Na2PtS2 (Cmc2_1)
functional: HSE06+D3
calculated minimum direct band gap: 2.86 eV
mass per unit volume: 5.44 g/cc
energy above the convex hull of competing phases: -30 meV/atom

Hf3O8Si (I-42m)
functional: HSE06
calculated minimum direct band gap: 6.57 eV

Ba2GeTe2Se2 (P21/m)
functional: HSE06
calculated minimum direct band gap: 1.57 eV

GeAs2Te4 (R-3m)
functional: r²SCAN
calculated minimum direct band gap: 0.41 eV

F6MgTe (R-3)
functional: HSE06
calculated minimum direct band gap: 5.73 eV
calculated energy gap including spin-orbit interaction: 5.51 eV

AlCdSbTe (R3m)
functional: HSE06
calculated minimum direct band gap: 1.78 eV
calculated energy gap including spin-orbit interaction: 1.52 eV

α-INZr (Pmmn)
functional: HSE06
calculated minimum direct band gap: 2.19 eV
calculated energy gap including spin-orbit interaction: 2.02 eV

BiGaO3 (Pnma), ISPIN = 1
functional: r2SCAN+U
calculated minimum direct band gap: 3.61 eV

F2H3MnO8P2Rb2 (P2_1)
functional: r2SCAN+U
calculated minimum direct band gap: 2.09 eV

Cu2HgGeSe2S2 (C2)
functional: HSE06
calculated minimum direct band gap: 0.76 eV
calculated energy gap including spin-orbit interaction: 0.74 eV

Bi2Mo4O16Sr (C2/c)
functional: HSE06
calculated minimum direct band gap: 3.81 eV

Ba2MnO3 (C2/c)
functional: HSE06
calculated minimum direct band gap: 3.28 eV

I4NaSb (C2/m)
functional: HSE06
calculated minimum direct band gap: 2.17 eV

BiHf2NaO6 (Imm2)
functional: HSE06
calculated minimum direct band gap: 4.60 eV
mass per unit volume: 8.60 g/cc

LiBiGeTe3 (P3m1)
functional: r2SCAN+D4
calculated minimum direct band gap: 1.19 eV

MnS4Zn3 (I-42m)
functional: HSE06
calculated minimum direct band gap: 3.28 eV